Computed values

PET-OMAD-S (machine-learned potential) predicts that Be8Hf3Zr (space group Fmmm) has a formation enthalpy of -0.16 eV atom⁻¹.